DFT results

1. LiMgIn (P6₃/mmc): r2SCAN resistivity at 300 K of a square wire 8 nm wide in r2SCAN, with any correction for spin-orbit coupling 26.1 μΩ cm, Drude lifetime of the electrons at 300 K in r2SCAN, with any correction for spin-orbit coupling 8.5 fs, phonon-limited resistivity at 77 K by Ziman's formula in r2SCAN, with any correction for spin-orbit coupling 2.72 μΩ cm, plasma energy in r2SCAN, with any correction for spin-orbit coupling 6.39 eV, rise of the phonon-limited resistivity with temperature at 300 K in r2SCAN, with any correction for spin-orbit coupling 0.356 % per K, ratio of the highest to the lowest resistivity by direction 1.05
2. LiTiPd₆ (Fm3̄m), spin-orbit: if heavy: r2SCAN resistivity at 300 K of a square wire 8 nm wide in r2SCAN, with any correction for spin-orbit coupling 34.0 μΩ cm
3. Pd₃Se₂ (R32): r2SCAN resistivity at 300 K of a square wire 8 nm wide in r2SCAN, with any correction for spin-orbit coupling 45.0 μΩ cm, Drude lifetime of the electrons at 300 K 16.16 fs, phonon-limited resistivity at 77 K by Ziman's formula in r2SCAN, with any correction for spin-orbit coupling 4.34 μΩ cm, plasma energy in r2SCAN 3.42 eV, rise of the phonon-limited resistivity with temperature at 300 K in r2SCAN, with any correction for spin-orbit coupling 0.357 % per K, ratio of the highest to the lowest resistivity by direction in r2SCAN, with any correction for spin-orbit coupling 1.02
4. MnP-type MoAs (Pnma): r2SCAN resistivity at 300 K of a square wire 8 nm wide in r2SCAN, with any correction for spin-orbit coupling 62.9 μΩ cm, Drude lifetime of the electrons at 300 K 9.3 fs, phonon-limited resistivity at 77 K by Ziman's formula in r2SCAN, with any correction for spin-orbit coupling 8.43 μΩ cm, plasma energy in r2SCAN 3.06 eV, rise of the phonon-limited resistivity with temperature at 300 K in r2SCAN, with any correction for spin-orbit coupling 0.365 % per K, ratio of the highest to the lowest resistivity by direction in r2SCAN, with any correction for spin-orbit coupling 1.88
5. Nb₂B₃ (Cmcm): r2SCAN resistivity at 300 K of a square wire 8 nm wide in r2SCAN, with any correction for spin-orbit coupling 18.5 μΩ cm, Drude lifetime of the electrons at 300 K in r2SCAN, with any correction for spin-orbit coupling 12.8 fs, phonon-limited resistivity at 77 K by Ziman's formula in r2SCAN, with any correction for spin-orbit coupling 0.83 μΩ cm, plasma energy in r2SCAN, with any correction for spin-orbit coupling 5.67 eV, rise of the phonon-limited resistivity with temperature at 300 K in r2SCAN, with any correction for spin-orbit coupling 0.458 % per K, ratio of the highest to the lowest resistivity by direction in r2SCAN, with any correction for spin-orbit coupling 1.82
6. Zr2NbSi2 (P4/mbm), spin-orbit: if heavy: r2SCAN resistivity at 300 K of a square wire 8 nm wide in r2SCAN, with any correction for spin-orbit coupling 39.2 μΩ cm
7. Zr4CN (I41md): r2SCAN resistivity at 300 K of a square wire 8 nm wide in r2SCAN, with any correction for spin-orbit coupling 52.6 μΩ cm, Drude lifetime of the electrons at 300 K in r2SCAN, with any correction for spin-orbit coupling 10.5 fs, phonon-limited resistivity at 77 K by Ziman's formula 4.56 μΩ cm, plasma energy in r2SCAN, with any correction for spin-orbit coupling 3.30 eV, rise of the phonon-limited resistivity with temperature at 300 K in r2SCAN, with any correction for spin-orbit coupling 0.411 % per K, ratio of the highest to the lowest resistivity by direction in r2SCAN, with any correction for spin-orbit coupling 1.20
8. Y6As5 (C2/m): r2SCAN resistivity at 300 K of a square wire 8 nm wide in r2SCAN, with any correction for spin-orbit coupling 66.3 μΩ cm, Drude lifetime of the electrons at 300 K in r2SCAN, with any correction for spin-orbit coupling 29.7 fs, phonon-limited resistivity at 77 K by Ziman's formula in r2SCAN, with any correction for spin-orbit coupling 3.86 μΩ cm, plasma energy in r2SCAN, with any correction for spin-orbit coupling 2.45 eV, rise of the phonon-limited resistivity with temperature at 300 K 0.367 % per K, ratio of the highest to the lowest resistivity by direction in r2SCAN, with any correction for spin-orbit coupling 1.18